Calculated properties

When Ga2CdZn3N2O4 (P1) (uniaxial ε_[100] = +1.5%, ε_⊥ = 0) is calculated with DFT-PBEsol, the m_e* is 0.12 m_0.
When Mg2Cd5Te7 (R3m) (uniaxial ε_[0001] = -2.4%, ε_⊥ = 0) is calculated with DFT-PBEsol, the m_e* is 0.09 m_0.
We ran r²SCAN+D3(BJ) on BiS2 (C2/m) and found that its m_e* is 0.25 m_0.
We ran OFR2 on CFN (P4/nmm) and found that its m_e* is 0.75 m_0.
When alpha-quartz GeO2 is calculated with DFT-PBEsol, the m_e* is 0.40 m_0.
We ran DFT-PBEsol on InAl5Sb6 (Pm) (-1% biaxial strain in the (001) plane) (remark: doubtful: the result may have an error that comes from the set-up or the analysis) and found that its m_e* is 0.16 m_0.
When MoW2Se6 (P-6m2) (at 1.5 GPa) is calculated with mTASK, the m_e* is 0.73 m_0.
When In2CdSiO6 (R3) (ordered R3 structure with 62% unlike-atom pairs) is calculated with DFT-r2SCAN, the m_e* is 0.23 m_0.